Computed values

Within r²SCAN+rVV10, Sc3Te4 (space group Cmmm) is found to have an incompressibility of 53 GPa.

Within r²SCAN, Ba2SiS8O28 (space group P21/c) is found to have an energy offset between the first and second valence bands of 0.00 eV.

V2PuBaO8 (space group C2/m) was studied in r²SCAN shifted to the HSE06 gap, where its optical absorption edge at 1 μm⁻¹ (direct transitions only) equals 3.37 eV, its theoretical absorption threshold measured from the band-gap energy equals 0.10 eV, its optical absorption edge at 10 μm⁻¹ (direct transitions only) equals 5.12 eV, its 589 nm absorption coefficient due to k-conserving transitions equals 0.00 per μm and its photovoltaic efficiency limit of a 0.5 μm film from direct optical transitions equals 1.0 %.

Au2CsPSe4 (space group I222) was studied in HSE, where its theoretical E_gap equals 2.00 eV.

Within HSE, PuYRb2Se4 (space group P2/m) is found to have a theoretical Eg (direct) of 1.99 eV.

Within r²SCAN, RhIr4 (space group I4/m) (remark: metallic, and in good metals electrons carry most of the heat) is found to have a ratio of bulk to shear moduli (K/G) of 1.61, a longitudinal wave velocity of 5.66 km/s, a transverse sound velocity of 3.30 km/s, an average sound speed v_avg of 3.66 km/s, a Debye temperature (ΘD) of 451 K and a minimum lattice thermal conductivity of 1.2 W m-1 K-1.

Within r²SCAN, MgSbF6 (space group R-3) is found to have an effective mass of conduction electrons within the a–b plane of 2.3 m_0 and an effective mass of electrons along the crystallographic c axis of 1.6 m_0.

Within r²SCAN, Pd3Mg2O8 (space group C2/m) is found to have an average Bader charge of Mg of 1.76 e, an average Bader charge of Pd of 1.50 e and an average Bader charge of O of -1.00 e.

Ti2CaSrGe2O10 (space group P21) was studied in r²SCAN, where its electron m* at 2° relative to the c axis equals 0.93 m_0, its electron effective mass along b equals 2.1 m_0 and its effective electron mass at 2° to the a* axis equals 2.8 m_0.

Al2Zn4Zr3 (space group C2/m) was studied in r²SCAN, where its Re εr at 633 nm wavelength equals 3.0 and its ε2 at 633 nm equals 18.

Within r²SCAN, Ru2Pr5O12 (space group C2/m) is found to have a mean Pr Bader volume of 17.6 Å3, a mean Ru Bader volume of 10.4 Å3 and a mean O Bader volume of 14.5 Å3.

Within r²SCAN, Bi3Pd4 (space group I4/mmm) is found to have an orbital-resolved DOS at EF for Pd 4d (eV⁻¹ per Pd atom) of 0.16, an orbital-resolved DOS at EF for Bi 6s (eV⁻¹ per Bi atom) of 0.047 and an orbital-resolved DOS at EF for Bi 6p (eV⁻¹ per Bi atom) of 0.32.

ThCu2Ge2 (space group I4/mmm) was studied in r²SCAN, where its ρ × λ (worst axis) equals 23.1 ×10⁻¹⁶ Ω m².

Sb-121 Mossbauer data on Sn6Ti10Sb (space group P-31m) was studied in r²SCAN, where its Sb Mössbauer shift δ (w.r.t. InSb) equals 1.16 mm/s, its signed quadrupole coupling constant (QCC) of Sb equals 2.26 mm/s, its electric field gradient (EFG) Vzz at antimony nuclei equals -5.16 ×10²¹ V/m² and its asymmetry parameter of the electric field gradient at Sb equals 0.00.

Within r²SCAN, Mn3Te2Se2 (space group C2/m) is found to have a Mn spin moment magnitude (with SOC) of 4.01 μ_B.

Within r²SCAN, Pd4YCa (space group F-43m) is found to have a Pd–Pd nearest-neighbor distance of 2.71 Å, a nearest-neighbour Ca–Pd distance of 3.17 Å and a nearest-neighbour Y–Pd distance of 3.17 Å.

ScFe2Ge2 (space group Pbcm) was studied in r²SCAN, where its electric field gradient (EFG) Vzz at scandium nuclei equals 1.56 ×10²¹ V/m², its asymmetry parameter of the electric field gradient at Sc equals 0.06, its magnitude of the Sc quadrupole coupling constant equals 8.31 MHz and its Sc NQR frequency ν_NQR (highest line) equals 1.78 MHz.

Zn2CuMg8 (space group C2/m) was studied in r²SCAN, where its Re εr at 633 nm wavelength equals -30 and its ε2 at 633 nm equals 21.

TlPdYb (space group P-62m) was studied in r²SCAN, where its N(EF) with SOC equals 1.55 per eV per atom.

Within r²SCAN, Mn2Ir (space group Pnma) is found to have an orbital-resolved DOS at EF for Mn 3d (eV⁻¹ per Mn atom) of 0.31 and an orbital-resolved DOS at EF for Ir 5d (eV⁻¹ per Ir atom) of 0.49.

Within r²SCAN+rVV10, La2GeSb (space group Cmcm) is found to have a ρ × λ (worst axis) of 54.6 ×10⁻¹⁶ Ω m².

Within r²SCAN+U, SrCo6O11 (space group P63/mmc) is found to have a net spin moment of 0.00 μ_B/atom.

Within r²SCAN, Ag2BiO3 (space group Pnn2) is found to have a C44 of 18.7 GPa, a C55 of 2.4 GPa and a C66 of 19.4 GPa.

Within r²SCAN, Al9Ru2Ca (space group P6/mmm) is found to have a C11 of 229 GPa, a C12 of 61.7 GPa, a C13 of 54.7 GPa, a C33 of 94.6 GPa and a C44 of 78.2 GPa.

Rh5Ta4Mg (space group P4/mmm) was studied in r²SCAN, where its mean Mg Bader volume equals 5.2 Å3, its mean Ta Bader volume equals 13.7 Å3 and its mean Rh Bader volume equals 19.0 Å3.

Within r²SCAN+rVV10, Pb3SrSe4 (space group I4/mmm) is found to have a theoretical Eg (direct) of 0.94 eV and a theoretical band gap including spin-orbit coupling of 0.21 eV.

Within r²SCAN, Al3CaGe (space group I4mm) is found to have a mean Ca Bader volume of 14.9 Å3, a mean Al Bader volume of 17.6 Å3 and a mean Ge Bader volume of 34.4 Å3.

V4Cu3O12 (space group Im-3) was studied in r²SCAN+U, where its reflectance at 450 nm equals 36 %, its reflectance at 550 nm equals 36 %, its reflectance at 633 nm equals 35 % and its reflectance at 650 nm equals 33 %.

Within r²SCAN, Ir-193 Mossbauer data on Ga2IrNi9 (space group P4/mmm) is found to have an iridium isomer shift referenced to metallic iridium of 0.92 mm/s.

Within r²SCAN, ZnPt6Mn (space group P4/mmm) is found to have a N(EF) with SOC of 0.73 per eV per atom and an E_coh with spin-orbit coupling of 4.87 eV/atom.

Within r²SCAN+rVV10, MnLaSb2 (space group P4/nmm) is found to have a density of states at the Fermi level of 0.24 per eV per atom.

AlGa2AgBa (space group I-4m2) was studied in r²SCAN, where its incompressibility equals 57 GPa.